First-principles data

Crystal & Case & Theory & Remark & Calculated mean energy of the lowest minority-spin Sb p level in the gap (above the valence band edge) [eV] & Calculated bottom of the lowest minority-spin Sb p level in the gap (above the valence band edge) [eV] & Calculated top of the lowest minority-spin Sb p level in the gap (above the valence band edge) [eV] & Filling of the lowest minority-spin Sb p level in the gap [%] & Share on Sb of the lowest minority-spin Sb p level in the gap [%] \\
\hline
3.0×10²¹ cm⁻³ Sb-doped SiC (polytype 4H, P63mc, C-site dopant fraction 6.25%) & neutral dopant in a periodic supercell, hexagonal site with 4 Si neighbors, undoped r2SCAN lattice parameters, 3m site symmetry, without SOC & HSE06 on r2SCAN geometries & not checked against measurements; another form is close in energy, and other methods may prefer it; the valence band edge is ill-defined & 0.060 & -0.22 & 0.12 & 100 & 40 \\